PBEsol+DMFT gives Ge at the Ga position (site 1 of 2) in Ga$_{4}$ZnMn$_{5}$ (#123) (25% Ge) a largest lasting moment of a d shell in the paramagnet of 2.643 μB and a largest instantaneous moment of a d shell of 3.010 μB.

PBE0 predicts that In3AlSe3S (P1) has a calculated band gap of 2.40 eV.

r2SCAN meta-GGA gives FeMnS$_{3}$ (#11) (remark: doubtful) a lowest optical phonon at the zone centre (negative if imaginary) of 102.6 cm⁻¹.

MACE-MPA-0+D3(BJ) (machine-learned potential) predicts that NbSe$_{2}$IBr (#2) has a lowest optical phonon at the zone centre (negative if imaginary) of 61.74 cm⁻¹.

HSE06 hybrid DFT predicts that In at the Sb position in V$_{5}$TiSb$_{2}$ (#115) (1 in 8) has a density of states within about 0.4 eV of the Fermi level of 0.725 states/eV per atom.

TM predicts that a neutral Ir monovacancy in Zn$_{4}$IrY (#216) (24-atom cell) (remark: doubtful) has a net spin moment of the cell of 1 μB.

HSE06 hybrid DFT gives the (101) surface of Ni$_{5}$Ru$_{4}$V$_{4}$ (#87) (10.4 Å film) (remark: doubtful: it includes the strain energy of another functional's geometry) a surface energy of 2.71 J/m2.

HSE06 hybrid DFT gives the (001) surface of Bi$_{4}$Hf$_{5}$ (#87) (5.7 Å film) a calculated band gap of 0.00 eV.